Calculated properties

r²SCAN+rVV10 gives a vanadium-for-Ti substitution in NiScTi (space group P-62m) (1 in every 9 substituted) (remark: doubtful: it includes the strain energy of another functional's geometry) a substitutional energy of 0.4 eV.

DFT-r2SCAN gives Na substituting for Ca in CaSO4 (space group P6422) (1 in 6) a substitutional energy of 5.9 eV.

MACE-MPA-0 (machine-learned potential) predicts that an Au-for-Ag substitution in AgCuLa$_2$ (space group Pmn2$_1$) (1 in every 8 substituted) (remark: doubtful: it relaxed to a cell whose proportions differ from the given one's by over 8%) has a substitutional energy of -1.2 eV.

DFT (LDA) gives a Bi-for-Sb substitution (next to 3 S and 3 Te) in S$_2$Sb$_2$Te (space group R3m) (1 in every 14 substituted) (remark: doubtful: it includes the strain energy of another functional's geometry) a substitutional energy of 0.5 eV.

DFT-HSE06 gives an Al-for-Ga substitution (site 3 of 4) in AsGa$_2$Sb (space group Pmn2$_1$) (1 in every 16 substituted) a substitutional energy of -0.2 eV.

DFT (LDA) gives a Si-for-Zn substitution in 2H-zinc monoselenide (1 in every 18 substituted) (remark: doubtful: it includes the strain energy of another functional's geometry) a substitutional energy of 2.6 eV.

DFT-r2SCAN predicts that a Re-for-W substitution in CrMn$_4$W (space group F-43m) (1 in every 4 substituted) has a substitutional energy of -0.3 eV.

DFT-r2SCAN gives a Fe-for-Al substitution (11-fold site) in Al$_3$Cu$_2$ (space group P-3m1) (1 in every 18 substituted) (remark: doubtful) a substitutional energy of 0.4 eV.

DFT-HSE06 gives a Mg-for-Li substitution (site 1 of 2) in F$_6$InLi$_2$Na (space group R3) (1 in every 8 substituted) a substitutional energy of 1.0 eV.

SevenNet-0 (machine-learned potential) gives a Zn-for-Pt substitution in fluorite-type platinum dialuminide (space group Fm-3m) (1 in every 8 substituted) a substitutional energy of 2.7 eV.

DFT-HSE06 gives an Ag-for-Al substitution in rhombohedral lanthanum aluminium oxide (space group R-3c) (1 in every 8 substituted) (remark: doubtful: it includes the strain energy of another functional's geometry) a substitutional energy of 10.7 eV.

DFT-HSE06 predicts that a Sn-for-Sb substitution in MgP$_2$Pt$_7$Sb$_2$ (space group C2/m) (1 in every 8 substituted) has a substitutional energy of 0.1 eV.

DFT-PBEsol predicts that a Zn-for-Ga substitution (site 6 of 6) in AlAs$_5$Ga$_6$P$_2$ (space group Cm) (1 in every 12 substituted) has a substitutional energy of 0.8 eV.

DFT-HSE06 predicts that In substituting for Pd (4-fold site) in Y2Pd3RhGe4 (space group C222) (1 in 9) has a substitutional energy of 1.9 eV.

revTPSS gives a Sb-for-S substitution (site 1 of 8) in HfS$_8$SnZr$_2$ (space group P3m1) (1 in every 24 substituted) (remark: doubtful: it includes the strain energy of another functional's geometry) a substitutional energy of 2.0 eV.

DFT-r2SCAN predicts that a Cd-for-Mg substitution (site 2 of 3) in Mg$_7$Sb (space group P-6m2) (1 in every 42 substituted) (remark: doubtful) has a substitutional energy of -0.2 eV.

DFT-PBEsol predicts that W substituting for Nb in NbAu2 (space group P6/mmm) (1 in 9) (remark: doubtful) has a substitutional energy of 2.0 eV.

PET-OMAD-S (machine-learned potential) gives an Y-for-La substitution in CaLa$_2$Pd$_3$ (space group P4/mmm) (1 in every 8 substituted) a substitutional energy of 0.0 eV.

r²SCAN+D3(BJ) predicts that a S-for-Te substitution (site 1 of 2) in TiTe$_2$ (titanium(IV) telluride) (space group P6$_3$mc) (1 in every 16 substituted) has a substitutional energy of -1.1 eV.

DFT (LDA) predicts that Sn substituting for Ga (site 1 of 2) in AgAuGa2Se4 (space group I-4) (1 in 10) (remark: doubtful: it includes the strain energy of another functional's geometry) has a substitutional energy of 1.2 eV.

MACE-MPA-0 (machine-learned potential) predicts that Si substituting for As (9-fold site) in CaRh6As4 (space group P-6m2) (1 in 12) has a substitutional energy of -1.1 eV.

rev-vdW-DF2 predicts that an Al-for-Co substitution in CoW (space group P6$_3$/mmc) (1 in every 18 substituted) (remark: doubtful: it includes the strain energy of another functional's geometry) has a substitutional energy of -0.1 eV.

PET-MAD-S 1.6 (machine-learned potential) gives a Zn-for-In substitution (next to 2 As and 2 Sb) in Al$_3$As$_4$In$_3$Sb$_2$ (space group P2) (1 in every 6 substituted) a substitutional energy of 0.3 eV.

PET-OMat-S (machine-learned potential) predicts that a Sn-for-Zn substitution in orthorhombic CZSiS (1 in every 4 substituted) has a substitutional energy of 1.5 eV.